Calculated properties

| formula | symmetry | case | functional | average volume per atom [Å3/atom] |
|---|---|---|---|---|
| thiospinel CoNi2S4 | Fd-3m | -1% biaxial strain in the (100) plane | DFT-LDA | 13.6 |